DFT results

- tetragonal intermetallic Hg₂Cd (I4/mmm, no. 139): r2SCAN meta-GGA E_form 0.01 eV atom⁻¹